According to DFT (PBEsol), a neutral vacant vanadium site (Va(V)) in VTiO4 (P-421m) (24-site supercell) has an avg. 1NN radial relaxation around the defect (+ outward, − inward) of 0.142 angstrom and a maximum atomic displacement in the host lattice of 0.286 angstrom.